Calculated properties

| Formula | Space group | System | Theory | Remark | Result |
|---|---|---|---|---|---|
| In$_{2}$GaAlSb$_{4}$ | Pm, #6 | - | PET-OMAD-S (machine-learned potential) | - | elastic Debye temperature 208.7 K |
| W$_{4}$S$_{5}$Se$_{3}$ | P3m1, #156 | -3% equibiaxial strain in (0001) | MACE-MPA-0+D3(BJ) (machine-learned potential) | - | volume 17.9 Å³/atom |
| SrHfSb$_{2}$Te$_{2}$ | P4mm, #99 | -2.25% equibiaxial strain in (100) | GGA-PBE | - | lowest optical phonon at the zone centre (negative if imaginary) 37.41 cm⁻¹ |
| YSc$_{4}$GaN$_{6}$ | Cm, #8 | - | PET-OMat-S (machine-learned potential) | - | formation energy -1.54 eV/atom |
| SbTaS$_{4}$ | Cm, #8 | pressurized to 4.5 GPa | vdW-DF-cx | - | calculated band gap 0.00 eV |
| WMoS$_{4}$ | - | nanosheet, uniaxially strained in-plane by +3%, normal to a shortest lattice vector | DFT-LDA | - | ionization potential 6.07 eV |
| SrVO2Se | P4/mmm | - | DFT-LDA | - | volume 14.8 Å³/atom |
| Sc$_{2}$InAlO$_{6}$ | R3, #146 | - | GGA-PBEsol | doubtful: it includes the strain energy of another functional's geometry | formation energy -2.97 eV/atom |
| TaSi$_{5}$C$_{6}$ | P3m1, #156 | - | PET-MAD-S 1.6 (machine-learned potential) | - | shear modulus (Hill average) 146.8 GPa; Young's modulus (Hill average) 355.8 GPa; elastic constant C11 426.2 GPa; elastic constant C12 93.75 GPa; elastic constant C13 81.66 GPa; elastic constant C33 487.9 GPa |
| HfZr$_{2}$N$_{3}$ | Immm, #71 | - | GGA-PBE | - | density of states within about 0.2 eV of the Fermi level 0.318 states/eV per atom |
| AuBiSn$_{2}$O$_{6}$ | Pmm2, #25 | - | GGA-PBE | - | electron effective mass 0.65 m_e |
| Cu$_{2}$ScGaO$_{4}$ | P$\bar{3}$m1, #164 | - | GGA-PBE | - | volume 12.3 Å³/atom |